LiAg3O2 (No. 38) by HISS -> m_e* 0.54 m₀
NaLiZrSe3 (C2/m) by LDA (VWN) -> m_e* 0.59 m₀
Mg4CdS5 (No. 160) by DFT (PBEsol) -> m_e* 0.24 m₀
Fr2KYCl6 (Fm-3m) by hybrid DFT (HSE06) -> m_e* 0.39 m₀
KAuSe (Pnma) by DFT (PBEsol) -> m_e* 0.40 m₀
HgPb3Se3Te (No. 160) by r2SCAN+SOC -> m_e* 0.20 m₀
LaLu3S8 (P1) by vdW-DF2 -> m_e* 0.57 m₀
YScIn2N4 (No. 25) by DFT (r2SCAN) -> m_e* 0.24 m₀
YLiSTe (R-3m) by DFT (PBEsol) -> m_e* 1.15 m₀
AgAuAl2Se4 (No. 82) by DFT (PBEsol) -> m_e* 0.08 m₀
SnGeBi2Te5 (R3m) by rVV10 (remark: doubtful: the gap is so narrow that the bands may be inverted) -> m_e* 0.19 m₀
Cd2Pb3S3Se2 (No. 44) by HSEsol -> m_e* 0.67 m₀
Be2Mg2Se3Te (R3m) by DFT (r2SCAN) (remark: doubtful) -> m_e* 0.38 m₀
CsK3Au2BiSb (Pm) by DFT (PBEsol) -> m_e* 0.31 m₀
BaSrSi (F-43m) by GLLB-SC -> m_e* 1.11 m₀
CuInSnTe4 (No. 82) by DFT (r2SCAN) (remark: doubtful) -> m_e* 0.51 m₀
Cs2Li4BiSb (Pmm2) by DFT (PBEsol) -> m_e* 0.18 m₀
Li3TaS4 (P-43m) by DFT-LDA (remark: doubtful) -> m_e* 1.22 m₀
AuSeO3 (No. 2) by BEEF-vdW (remark: doubtful: it relaxed to a cell whose proportions differ from the given one's by over 8%) -> m_e* 1.13 m₀
Li2CaPbBr6 (No. 146) by DFT (r2SCAN) -> m_e* 1.06 m₀
Ba3ZrSnPbO9 (P3m1) by r2SCAN+rVV10 -> m_e* 0.33 m₀
AlNbO4 (C2/c) by DFT (PBEsol) (remark: doubtful) -> m_e* 1.73 m₀
Mo4Se5Te3 (P3m1) by optB86b-vdW -> m_e* 0.74 m₀
Ca2PbI6 (C2/m) by vdW-DF2 -> m_e* 0.76 m₀